We ran PBEsol+DMFT on rhombohedral BaLa2Fe in R3m, #160 and found that its maximum long-time d-shell magnetic moment in the paramagnetic phase is 0.692 μB, its highest instantaneous on-site magnetic moment of the d electrons is 1.847 μB and its quasiparticle mass enhancement is 1.320.

When L12 TaCo3 in Pm-3m, #221 is calculated with PBEsol+DMFT, the maximum long-time d-shell magnetic moment in the paramagnetic phase is 0.216 μB, the highest instantaneous on-site magnetic moment of the d electrons is 1.439 μB and the quasiparticle mass enhancement is 1.476.

We ran PBEsol+DMFT on Mn2CoNiSi2 in Pmc21 (1 + 1 superlattice) and found that its maximum long-time d-shell magnetic moment in the paramagnetic phase is 2.494 μB and its highest instantaneous on-site magnetic moment of the d electrons is 2.919 μB.

We ran PBEsol+DMFT on Y2RuZnB in P4/mmm and found that its maximum long-time d-shell magnetic moment in the paramagnetic phase is 0.080 μB, its highest instantaneous on-site magnetic moment of the d electrons is 1.476 μB and its quasiparticle mass enhancement is 1.040.

When tetragonal MnVRh2 in P4/mmm, #123 (superlattice with 2/2 periodicity) is calculated with PBEsol+DMFT (remark: not the ground state), the maximum long-time d-shell magnetic moment in the paramagnetic phase is 3.035 μB and the highest instantaneous on-site magnetic moment of the d electrons is 3.346 μB.

When VTe2 in P-3m1 is calculated with PBEsol+DMFT, the maximum long-time d-shell magnetic moment in the paramagnetic phase is 1.230 μB, the highest instantaneous on-site magnetic moment of the d electrons is 2.208 μB and the quasiparticle mass enhancement is 2.218.

We ran PBEsol+DMFT on tetragonal Mn2AlIn in P4/mmm, #123 and found that its maximum long-time d-shell magnetic moment in the paramagnetic phase is 2.808 μB and its highest instantaneous on-site magnetic moment of the d electrons is 3.131 μB.

We ran PBEsol+DMFT on tetragonal FeNi4 in I4/m, #87 and found that its maximum long-time d-shell magnetic moment in the paramagnetic phase is 2.454 μB and its highest instantaneous on-site magnetic moment of the d electrons is 2.707 μB.